When MgCd2Y3Au2Ag (space group Amm2) (Amm2 order with 33% unlike pairs) is calculated with DFT-HSE06 (remark: doubtful: it includes the strain energy of another functional's geometry), the energy relative to the Amm2 order with 67% unlike pairs is 5.379 meV/atom. When CuBiTe (space group C2/c) is calculated with BEEF-vdW, the density of states within about 0.4 eV of the Fermi level is 0.278 states/eV per atom. When PbPd6Bi (space group Cmmm) (Cmmm order) is calculated with DFT-r2SCAN, the energy of formation is -0.28 eV/atom. We ran HSE06+D3 on As2S3 (space group P-1) (-1% biaxial strain in the (001) plane) and found that its longest distance from As to its first shell of neighbours is 2.262 Å. When La2Li3AlPb4 (space group P-4m2) is calculated with DFT-r2SCAN, the density is 7.814 g/cm³, the mean distance to the nearest neighbour is 2.857 Å, the lattice constant a is 4.610 Å, the lattice constant c is 11.54 Å and the mean distance from the Pb site to its first shell of neighbours is 2.778 Å. When Na2SrO2 (space group P-3m1) is calculated with DFT-PBEsol, the elastic constant C33 is 93.86 GPa, the elastic constant C44 is 48.99 GPa, the Poisson's ratio (Hill average) is 0.235, the longitudinal speed of sound in a polycrystal is 5.774 km/s, the transverse speed of sound in a polycrystal is 3.397 km/s and the elastic Debye temperature is 454.0 K. We ran rev-vdW-DF2 on PdPtSe2O6 (space group P-1) (-1% uniaxial strain along [001]) and found that its mean electron mass is 1.47 m_e. When Ga2Al3As5 (space group Cm) is calculated with DFT-HSE06, the calculated band gap is 2.10 eV. We ran PBEsol+DMFT on RuPtNi2Ge2 (space group P4mm) and found that its largest lasting moment of a d shell in the paramagnet is 0.334 μB, its largest instantaneous moment of a d shell is 1.518 μB and its mass enhancement of the quasiparticles is 1.366. When WPt2S4Se2 (space group P3m1) is calculated with SevenNet-0 (machine-learned potential) (remark: doubtful: it includes the strain energy of another functional's geometry), the energy of formation is -0.41 eV/atom. We ran DFT-PBEsol on Heusler MgNi2Sb and found that its calculated band gap is 0.00 eV. We ran EAM (force field) on B2 CoAl (space group Pm-3m) and found that its shear modulus (Hill average) is 30.34 GPa, its Young's modulus (Hill average) is 84.50 GPa, its elastic constant C11 is 140.6 GPa, its elastic constant C12 is 126.8 GPa, its elastic constant C44 is 71.42 GPa and its Poisson's ratio (Hill average) is 0.393. In the lab, CoAl (Pm-3m) shows a Young's modulus of 300 GPa (B2, 250 K). When ZrSn2S6 (space group P-31m) (P-31m order with 67% unlike pairs) is calculated with HSE06+D3, the lattice constant a is 6.349 Å, the lattice constant c is 6.117 Å, the density is 4.051 g/cm³ and the mean distance to the nearest neighbour is 2.559 Å. We ran r2SCAN+rVV10 on WPtS3Se (space group P3m1) and found that its energy of formation is -0.48 eV/atom. When Au3CuS2 (space group I41/amd) is calculated with DFT (LDA) (remark: doubtful: it includes the strain energy of another functional's geometry), the energy of formation is 0.09 eV/atom. When Mg2As2O7 (space group P-1) is calculated with DFT-PBEsol, the mean electron mass is 0.41 m_e. When ZnInAsS (space group R3m) is calculated with DFT-HSE06, the energy of formation is -0.56 eV/atom. We ran DFT-PBEsol on Rh4NiPdZn6 (space group I4/mmm) and found that its density of states within about 0.4 eV of the Fermi level is 0.601 states/eV per atom. We ran EAM (force field) on Fe6PtPd (space group Fm-3m) (remark: without LO-TO splitting) and found that its top optical phonon is 272 cm-1. When MnPtCoAl (space group F-43m) is calculated with r2SCAN+rVV10, the calculated band gap is 0.00 eV. When Pb5SSe2Te2 (space group R-3m) (R-3m order with 43% unlike pairs) is calculated with DFT-PBEsol, the energy relative to the R-3m order with 29% unlike pairs is 0.025 meV/atom. We ran DFT-HSE06 on Rb2KNF6 (space group Fm-3m) and found that its mean electron mass is 1.76 m_e. We ran DFT-r2SCAN on Sn2HgSeTe2 (space group I4/mmm) (on the lattice of Pb2HgSeTe2) and found that its calculated band gap is 0.00 eV. We ran r2SCAN+rVV10 on PdTeO3 (space group P2_1/m) (-1% biaxial strain in the (001) plane) and found that its onset of strong absorption (10 per μm) is 2.033 eV, its reflectance at 589 nm is 25.69 %, its refractive index at 589 nm is 2.928, its extinction coefficient at 589 nm is 0.574, its refractive index at 193 nm is 1.957 and its extinction coefficient at 193 nm is 1.389. When FeMnPtAu5 (space group Pmm2) is calculated with PET-OMat-S (machine-learned potential), the bulk modulus is 134 GPa. We ran DFT-PBEsol on ScTaCo (space group P4/nbm) and found that its volume is 16.2 Å³/atom. When InB3N2P2 (space group Pmm2) is calculated with TM, the calculated band gap is 0.00 eV. When KCdPS4 (space group I-4) is calculated with SevenNet-0 (machine-learned potential), the volume is 30.3 Å³/atom. We ran DFT-r2SCAN on Fe2Ga2O5 (space group P-3m1) (spins ferromagnetic) and found that its net moment is 0.91 μB/atom. When C12H4N2Se2 (space group P-1) is calculated with DFT (LDA) (remark: doubtful), the hole mass (harmonic mean over directions) is 3.120 m_e. We ran DFT-r2SCAN on In2TiF6 (space group P-3m1) (+0.8% uniaxial strain along [1-100]) and found that its energy relative to the unstrained cell is -0.042 meV/atom and its uniaxial stress, positive in tension is -0.087 GPa. We ran revTPSS on Y2SeO6 (space group I-42m) and found that its volume is 13.6 Å³/atom.